DFT results

[hybrid DFT (HSE06)] tungsten telluride WTe2, freestanding sheet, double layer, interlayer rotation 180°, Te at the W top site: electron affinity (EA) = 3.48 eV
[WC] BiSnSbTe4, freestanding sheet, 2L, parallel orientation, Te eclipsing Te (remark: doubtful): electron affinity (EA) = 4.42 eV
[DFT (LDA)] BiScSe2Te, freestanding sheet, bilayer, parallel stacking, Te above subsurface Se (remark: doubtful): electron affinity (EA) = 4.01 eV
[HSE03] copper iodide CuI, freestanding sheet, 2L, parallel orientation, I eclipsing I: electron affinity (EA) = 2.53 eV
[PBE+D3] cadmium chloride CdCl2, freestanding sheet, 2L, θ = 180°, Cl aligned over a deeper Cl atom: electron affinity (EA) = 4.32 eV
[r²SCAN+D3(BJ)] CaCl2, sheet, two layers, parallel, Cl over a deeper Cl: electron affinity (EA) = 2.34 eV
[DFT (LDA)] PtSSe, freestanding sheet (remark: doubtful): electron affinity (EA) = 5.08 eV
[hybrid DFT (HSE06)] HgGeSe2, sheet, two layers, turned 180°, Se over Se (remark: doubtful: the smearing may have much effect on the result): electron affinity (EA) = 5.73 eV
[r²SCAN+rVV10] InGaSe2, sheet, two layers, turned 180°, Se over Se (remark: doubtful): electron affinity (EA) = 4.54 eV
[rev-vdW-DF2] Ge2Sb2S5, freestanding sheet, two stacked monolayers, same orientation, sulfur above deeper-lying sulfur: electron affinity (EA) = 5.10 eV
[rev-vdW-DF2] Cr2Se2Te, sheet (remark: doubtful): electron affinity (EA) = 5.23 eV
[hybrid DFT (HSE06)] MoSeTe, freestanding sheet, 2L, parallel, top-layer Te over bottom-layer Mo (remark: doubtful): electron affinity (EA) = 4.73 eV
[RPBE+D3(BJ)] InTe, sheet, two layers, parallel, Te over Te: electron affinity (EA) = 3.84 eV
[r²SCAN+rVV10] ZrSSe, freestanding sheet, double layer, interlayer rotation 180°, S at the Se top site (remark: doubtful): electron affinity (EA) = 5.35 eV
[revPBE+D3] lead iodide PbI2, freestanding sheet, two stacked monolayers, same orientation, iodine above deeper-lying iodine: electron affinity (EA) = 3.73 eV
[PBE+D3(BJ)] cadmium indium aluminum sulfide CdInAlS4, freestanding sheet (remark: doubtful): electron affinity (EA) = 4.13 eV